Formula & Symmetry & Case & Method & Remark & Result \\
\hline
Cs2Rb2AuI3 & Cmmm & - & rMS-RPBEl & - & E$_{f}$ -1.26 eV atom⁻¹ \\
Sr$_{4}$GeTeI$_{2}$ & P2/m & under uniaxial strain of +3% in the [100] direction & LDA & doubtful: the gap is so narrow that the bands may be crossed or inverted & theoretical min. direct gap 0.115 eV \\
SrAgPO4 & I-4 & on the lattice of CaAgPO4 & PBEsol & - & frequency of the lowest Γ-point optical mode (negative values denote imaginary frequencies) -73.62 cm-1; average electronic part of the relative permittivity 2.890; directionally averaged long-wavelength refractive index 1.700; birefringence n$_{∥}$ − n$_{⊥}$ relative to the optic axis -0.017 \\
Sr2SnO4 & Pbam & - & PBEsol+D3(BJ) & - & mean atomic volume 14.4 Å³ per atom \\